Calculated properties

Ni2GeSi in #26 by SevenNet-l3i5 (machine-learned potential) (remark: without LO-TO splitting) => highest zone-center phonon frequency 347 cm-1
CuSn4 in #68 by PET-MAD-S 1.6 (machine-learned potential) (remark: doubtful; without LO-TO splitting) => highest zone-center phonon frequency 158 cm-1
Sb6STe8 in #12 by PET-OMat-S+D3(BJ) (machine-learned potential) (remark: without LO-TO splitting) => highest zone-center phonon frequency 170 cm-1
LaAgF4 in #166 by DFT (PBEsol) (remark: without LO-TO splitting) => highest zone-center phonon frequency 399 cm-1
W6Mo in #12 by EAM (force field) (remark: without LO-TO splitting) => highest zone-center phonon frequency 255 cm-1
Zr3RhCu2 in #65 by PET-OMAD-S (machine-learned potential) (remark: without LO-TO splitting) => highest zone-center phonon frequency 198 cm-1
CoNiCu in #156 by PET-OMat-S (machine-learned potential) (remark: without LO-TO splitting) => highest zone-center phonon frequency 267 cm-1
La2CdSnO6 in #14 by DFT (PBEsol) (remark: without LO-TO splitting) => highest zone-center phonon frequency 599 cm-1
HfWN2 in P-6m2 by DFT (PBE) (remark: without LO-TO splitting) => highest zone-center phonon frequency 566 cm-1
BiSbSe2I2 in #11 by PET-OMat-S+D3(BJ) (machine-learned potential) (remark: without LO-TO splitting) => highest zone-center phonon frequency 203 cm-1
PdNiGeSi in #11 by PET-OMat-S (machine-learned potential) (remark: without LO-TO splitting) => highest zone-center phonon frequency 341 cm-1
MoWSi4 in #129 by DFT (PBE) (remark: without LO-TO splitting) => highest zone-center phonon frequency 436 cm-1